Calculated properties

ZrEuSe3 (space group No. 62) | PBE+U | largest spin moment on one atom 6.730 μB